{"compound": "B20 CoSi(001) / 4 atomic planes of rock-salt TiN(001) / B20 CoSi(001) junction", "system": "films in order from the bottom, supercell of 1/2/1 surface cells, strained ≤ 2.4% to match, close-packed rows of each film at 23° then 23° to those of the film below", "method": "LDA + Landauer transport", "remark": "the same calculation in r2SCAN missed its lab check on sharp joins of pure metals; an idealized interface; sensitive to the cell, as the crystal has few channels; its magnetic state is unsure", "specific resistance for spin-up electrons [fΩ m²]": 456, "specific resistance, ↓ spin channel only [fΩ m²]": 454}
{"compound": "P42/nmc tetragonal Hf0.5Zr0.5O2, Sm on 12.5% of cation sites, compensating O vacancies on 3.12% of O sites", "system": "0 GPa, Hf14Zr14Sm4O62 quasirandom supercell, single configuration", "method": "r²SCAN+rVV10", "remark": "the tetragonal cell is distorted, and is tetragonal only on average; nearer to cubic than to tetragonal", "O effective coordination number": 3.5, "mean O bond length [Å]": 2.168}
{"compound": "ligand redistribution MoOCl4(g) + AlH3(g) → MoH(O)Cl3(g) + AlH2Cl(g)", "method": "PW6B95-D3(BJ)//ωB97X-D3(BJ)", "remark": "not checked against measurements", "molar reaction enthalpy ΔrH at T = 298 K [kJ/mol]": -107.9}
{"compound": "wurtzite AlN with O on 6.25% of the anion sites and compensating vacancies on 2.08% of the cation sites", "system": "(0001) film at 0% biaxial strain, Al47N45O3 cell", "method": "PBEsol", "remark": "the same calculation in r2SCAN+rVV10 missed its lab check", "ε∞ perpendicular to c": 4.43, "optical dielectric constant along the c-axis": 4.64}
{"compound": "gas-phase dissociative ionization e⁻ + 1,3,5-C6H3F3 → C6H3F2 (SMILES Fc1c[c]cc(F)c1) + F⁺ + 2 e⁻", "system": "parent molecule: 1,3,5-trifluorobenzene", "method": "B2GP-PLYP-D3(BJ)//ωB97X-D3(BJ)", "remark": "this method's mean absolute error is over its lab check's limit", "thermodynamic energy threshold E_thr at 0 K [eV]": 22.74}
{"compound": "the gas-phase reaction cyclo[CH2CHCHCH2CHCHCHCH] → cyclo[CCCH2CHCHCH2CHCH] + H2", "method": "r²SCAN+rVV10//PBE0-D3(BJ)", "remark": "not checked against measurements", "enthalpy change for the reaction at 298 K [kJ/mol]": 225.8}
{"compound": "Ru(0001), with a quarter layer of O in hcp hollows (2×2)", "system": "surface Ru atom (bonded to 9 Ru, and to C of the adsorbate; 1.1 Å below the adsorbate-free surface's top heavy atom) beside the adsorbed product of the step Ru(dmbd)(CO)3 → Ru(dmbd)(CO)2* + CO* (dmbd = 2,3-dimethylbutadiene), coverage 0.99 per nm²", "method": "r²SCAN+rVV10", "remark": "the product may have lower forms", "smallest bond length d(Ru–Ru) [Å]": 2.66, "largest bond length d(Ru–Ru) [Å]": 2.71, "bond length between surface Ru and adsorbate C [Å]": 1.88}
{"compound": "aqueous half-reaction [MoF3(OH)2(H2O)]⁻ + H⁺ + e⁻ ⇌ [MoF3(OH)(H2O)2]⁻", "method": "ωB97M-V/SMD//B3LYP-D4 with no outer waters", "remark": "this method missed its lab check; the method's mean absolute error on like measurements is 0.49 V", "E⁰ vs. standard hydrogen electrode [V]": -0.36}
{"compound": "the aqueous half-reaction [RuF2(OH)3(H2O)]⁻ + H⁺ + e⁻ ⇌ [RuF2(OH)2(H2O)2]⁻", "method": "r²SCAN-D4/SMD//B3LYP-D4 with 12 explicit outer waters", "remark": "the method's mean absolute error on like measurements is 0.30 V", "E⁰ vs. standard hydrogen electrode [V]": 0.20}
{"compound": "orthorhombic nickel monosilicide (NiSi)", "space_group": "Pnma, No. 62", "system": "Mo dissolved, Δμi ≤ 0 and vacancy E_f ≥ 0 as the only bounds on the rich limits, no limits from other compounds", "method": "r2SCAN", "remark": "not checked against measurements", "activation energy for interstitial diffusion at equilibrium under Ni-rich conditions, referenced to the most stable site [eV]": 3.69, "activation energy for interstitial diffusion at equilibrium under Si-rich conditions, referenced to the most stable site [eV]": 4.63}
{"compound": "α-cristobalite SiO2(101) with 4.9 single silanols per nm²", "system": "C atom (in C6H17N3Sn; bonded to 3 H and N; one of 5 alike) of the adsorbed product of the step O-Sn(NMe2)3* + H → O-Sn(NMe2)2(NMeCH2)* + H2 (earlier: Sn(NMe2)4 binds at O-H and loses NMe2 as HNMe2), coverage 0.61 per nm²", "method": "r²SCAN+rVV10", "remark": "the product may have lower forms", "min. C-H bond distance [Å]": 1.09, "largest bonded C–H distance [Å]": 1.10, "r(C-N) [Å]": 1.47, "height above the topmost non-hydrogen atom of the adsorbate-free surface [Å]": 2.0}
{"compound": "formation of the Ru(PF3)2⁺/PF3⁻ ion pair in electron collisions with free Ru(PF3)3 molecules", "method": "r²SCAN-D4//ωB97X-D3(BJ)", "remark": "not checked against measurements; a ground state's spin is unsure", "thermodynamic energy threshold E_thr at 0 K [eV]": 9.15}
{"compound": "gas-phase dissociative ionization e⁻ + c-C4H2F6 → C4H2F5 (SMILES F[C]1CC(F)(F)C1(F)F) + F⁺ + 2 e⁻", "system": "parent molecule: 1,1,2,2,3,3-hexafluorocyclobutane", "method": "ωB97M-V//ωB97X-D3(BJ)", "thermodynamic energy threshold E_thr at 0 K [eV]": 22.51}
{"compound": "polar orthorhombic (Pca21) Hf0.5Zr0.5O2 with Ca on 3.12% of the cation sites and compensating vacancies on 1.56% of the O sites", "system": "(111) film at -1% biaxial strain, one quasi-random Zr16Hf15CaO63 cell, single domain, axis 1 the long one and 3 along the polarization as counted from fluorite", "method": "r²SCAN+rVV10", "remark": "not checked against measurements", "stiffness matrix element C11 [GPa]": 402, "stiffness matrix element C22 [GPa]": 395, "stiffness matrix element C33 [GPa]": 387, "stiffness matrix element C23 [GPa]": 133, "stiffness matrix element C13 [GPa]": 129, "stiffness matrix element C12 [GPa]": 163}
{"compound": "bare Cu(111) slab", "system": "reaction [C5H4N]* + Ru(dmbd)(CO)3 → [C5H4N]Ru(dmbd)(CO)2* + CO (Ru(dmbd)(CO)3 = tricarbonyl(2,3-dimethylbutadiene)ruthenium) at a full inhibitor layer of pyridine (bound by pyridine → C5H4N* + ½ H2; 4.7 per nm²), A = 1.48 nm², P = 10 Pa", "method": "transition-state theory on r²SCAN+rVV10", "remark": "not checked against measurements; from a constrained structure, not a true saddle; with estimated vibrations", "Arrhenius activation energy of the reaction from the adsorbed state at 250 °C [eV]": 3.16, "log10 of the frequency factor for reaction of the adsorbed molecule in s⁻¹ at 250 °C": 11.1, "lg(k/s⁻¹) for the reaction starting from the adsorbed state, 250 °C": -19.4, "log10 of the reactive sticking probability at 250 °C": -33.9}
{"compound": "WH(O)F3···AlH2F product complex formed by gas-phase ligand exchange between WOF4 and AlH3", "system": "singlet state", "method": "PW6B95-D3(BJ)//ωB97X-D3(BJ) (ωB97X-V for some structures)", "remark": "not checked against measurements", "H(298 K) − ΣH(free reactants, 298 K) [kJ/mol]": -165.7}
{"compound": "amorphous SiOCN (hydrogen content 11 at.%, cell composition Si40O40N18C10H14)", "system": "reaction Si-O + NH3 → Si-NH2 + H-O of one molecule with one Si-O bond, 3 typical bonds, averaged", "method": "rev-vdW-DF2 on r²SCAN+rVV10 geometries", "remark": "barely checked against measurements; the glass is a bond-switching model; probably about 0.2 eV too low, to judge by coupled cluster on molecules; at some sites the attacked bond doesn't fully break; at some sites the search may have missed a lower form", "transition state energy ETS (referenced to the free gas and pristine glass) [eV]": 2.09, "ΔE‡ relative to the molecule's lowest minimum beside the bond [eV]": 2.63}
{"compound": "amorphous indium zinc oxide with an atomic In:Zn ratio of 1:3", "system": "O atom (neighbours Zn at 1.90 Å (which has 4 O), In at 2.12 Å (5 O), Zn at 2.17 Å (5 O), In at 2.18 Å (6 O)), quenched sample no. 3, free of defects", "method": "HSE06 ΔSCF on r²SCAN geometries", "remark": "not checked against measurements; a learned potential made the glass", "oxygen 1s core-level binding energy minus its mean value in the film without defects [eV]": 0.26}
{"compound": "neutral Te atom interacting with a neutral Bi atom in vacuum", "system": "energies in the center-of-mass system, collision at zero impact parameter, lowest state found", "method": "scalar-relativistic PBE0", "remark": "not checked against measurements", "closest-approach distance at 300 eV [Å]": 1.056, "closest-approach distance at 1000 eV [Å]": 0.791, "closest-approach distance at 3000 eV [Å]": 0.579}
{"compound": "clean Si(100) p(2×2) with asymmetric dimers", "system": "etch step (*Si)2(*SiCl)SiCl → (*Si)2SiCl2 + *Si (Cl moving from its neighbour; once the site has reacted with 1 Cl2), lateral cell area of 1.18 nm²", "method": "r²SCAN+rVV10", "remark": "this method missed its lab check on barriers; the product is barely a minimum", "transition-state energy relative to the final state, ETS − EFS [eV]": 0.00}
{"compound": "orthorhombic Y5Ge4", "space_group": "Cmce, No. 64", "system": "r2SCAN-relaxed structure, b < c < a", "method": "LAK + Boltzmann transport with a constant mean free path", "remark": "not checked against measurements", "three-axis-averaged transverse orbital Δρ/ρ(0) at Bℓ = 100 T nm (ℓ the mean free path) [%]": 1.3, "three-axis-averaged transverse orbital Δρ/ρ(0) at Bℓ = 1000 T nm (ℓ the mean free path) [%]": 45, "longitudinal orbital magnetoresistance Δρ/ρ at Bℓ = 100 T nm, averaged over three axes [%]": 0.91, "longitudinal orbital magnetoresistance Δρ/ρ at Bℓ = 1000 T nm, averaged over three axes [%]": 23}
{"compound": "underdense amorphous InGaZnO4 of density 5.53 g/cm³", "system": "O atom (neighbours Ga at 1.83 Å (which has 4 O), Zn at 1.93 Å (4 O), Zn at 1.95 Å (4 O); H at 2.14 Å; 2.14 Å from the defect) at interstitial H (charge 0; as H on metal; nearest metals Zn at 1.8 Å, In at 2.4 Å, Zn at 2.5 Å, In at 2.9 Å and Ga at 3.2 Å)", "method": "r2SCAN", "remark": "a learned potential made the glass; this form is never the stable one in HSE06", "l = 0 component of the spin population in the atom's PAW augmentation sphere [electrons]": 0.010, "p spin population ρp inside the atom's PAW sphere [electrons]": 0.167}
{"compound": "palladium impurity diffusion along the Σ7 [-111](321) STGB of FCC gold", "method": "r2SCAN", "remark": "this method missed its lab check", "Em(Pd_Au–V_Au) along [-111] [eV]": 0.60, "palladium interstitial or interstitialcy migration barrier in the [1-45] direction [eV]": 0.61}
{"compound": "gas-phase reaction TiH(OMe)3 → Ti(OMe)2 + MeOH", "method": "ωB97M(2)//PBE0-D3(BJ)", "remark": "not checked against measurements", "ΔH(298 K) of reaction [kJ/mol]": 267.2}